Computed values

We ran r2SCAN meta-GGA on H interstitial near the amorphous Y$_2$O$_3$/amorphous SiO$_2$ interface (d = 3.8 Å from interface 1 into a-Y$_2$O$_3$, bonding: 1 O (q = +2), 3 Y (q = -1)) (remark: one site in one model; a metastable level in HSE06; includes a wider rearrangement of the stack; the H stays a proton, with its electrons on the stack's own atoms; not converged with the cell's size; its depth differs with its charge; the same calculation in HSE06 missed its lab check) and found that its E$_t$ − E$_v$ (0/-1), a-Y$_2$O$_3$ is 1.30 eV.